Calculated properties

formula & space group & functional & result \\
\hline
trigonal FeCo3Ni2 & P3m1 & DFT-PBEsol & lattice constant a 2.456 Å; lattice constant c 12.08 Å; density 9.209 g/cm³; mean distance to the nearest neighbour 2.444 Å; shortest distance between two atoms 2.434 Å \\
Mo3Co2PtAl2 & Pm & HLE17 & density of states within about 0.4 eV of the Fermi level 0.937 states/eV per atom \\